Simulation summary

Calculations on monoclinic AgAu₃Sn (010) in C2/c, monoclinic (thickness t = 14.8 Å) with DFT-PBEsol yield a surface energy of 1.07 J/m2. With DFT-HSE06, we obtain for trigonal Cu₂SnP₂ (11-20) in P-3m1, trigonal (thickness t = 5.7 Å) (remark: doubtful: it includes the strain energy of another functional's geometry) a surface energy of 0.79 J/m2. Calculations on orthorhombic ordered In₀.₈Al₀.₂P₀.₄Sb₀.₆ (010) in Imm2, orthorhombic (thickness t = 8.8 Å) with DFT-r2SCAN yield a surface energy of 0.53 J/m2. With DFT-HSE06, we obtain for tetragonal ordered Hf₀.₈Ti₀.₂C (100) in I4/m, tetragonal (thickness t = 14.4 Å) (remark: doubtful: it includes the strain energy of another functional's geometry) a surface energy of 2.56 J/m2. With r2SCAN+D3(BJ)-ATM, we obtain for the (001) surface of LiBeN in P21/c (4.7 Å film) a surface energy of 2.86 J/m2. Calculations on the (100) surface of In8Sn3 in C2/m (5.1 Å film) with HSE12 (remark: doubtful: it includes the strain energy of another functional's geometry) yield a surface energy of 0.39 J/m2. With rev-vdW-DF2, we obtain for rhombohedral B₂PSb (11-20) in R3m, rhombohedral (thickness t = 8.6 Å) (remark: doubtful: it includes the strain energy of another functional's geometry) a surface energy of 1.21 J/m2. With DFT-PBEsol, we obtain for tetragonal LaHf₂Ir₂ (100) in I4/mmm, tetragonal (thickness t = 8.9 Å) a surface energy of 1.79 J/m2. Calculations on the (100) surface of RhNi in I41/amd (5.4 Å film) with DFT-r2SCAN (remark: doubtful: it includes the strain energy of another functional's geometry) yield a surface energy of 2.41 J/m2. Calculations on orthorhombic Fe₅Zn (010) in Cmmm, orthorhombic (thickness t = 11.8 Å) with MS-PBEl (remark: doubtful: it includes the strain energy of another functional's geometry) yield a surface energy of 2.70 J/m2. Calculations on the (100) surface of Ca2AlF8 in C2/m (4.4 Å film) with DFT (LDA) yield a surface energy of 0.81 J/m2. With DFT-PBEsol, we obtain for rhombohedral TiCo₃ (0001) in R-3m, rhombohedral (thickness t = 12.3 Å) (remark: doubtful) a surface energy of 2.57 J/m2. Calculations on tetragonal Hf₃MoRu₂ (110) in P4/mmm, tetragonal (thickness t = 4.5 Å) with DFT-PBEsol yield a surface energy of 2.29 J/m2. With rev-vdW-DF2, we obtain for trigonal ordered In₀.₇₅Ga₀.₂₅As (11-20) in P3m1, trigonal (thickness t = 6.3 Å) (remark: doubtful: it includes the strain energy of another functional's geometry) a surface energy of 0.54 J/m2. Calculations on the (010) surface of InScN2 in Pmc21 (6.1 Å film) with DFT-r2SCAN yield a surface energy of 1.36 J/m2. Calculations on fcc NpH₂ (111) (thickness t = 11.8 Å) with DFT-r2SCAN (remark: not the ground state) yield a surface energy of 0.65 J/m2.